DFT results

r2SCAN+rVV10 predicts that SiH<sub>3</sub>Cl precursor or reactant on an unpassivated monoclinic HfO<sub>2</sub>(-111) surface (molecular adsorption, coverage 0.76 nm⁻²) (remark: partly dissociated, with a bond stretched by over 18%; at best metastable, as a reacted form is lower in r2SCAN+rVV10) has a minimum Cl-Hf distance between adsorbate Cl and surface Hf of 2.55 Å, a minimum H-Hf distance between adsorbate H and surface Hf of 2.02 Å, a minimum Si-O distance between adsorbate Si and surface O of 1.71 Å, a largest change in Si–Cl bond distance upon adsorption of 0.537 Å and a largest change in Si–H bond distance upon adsorption of 0.121 Å.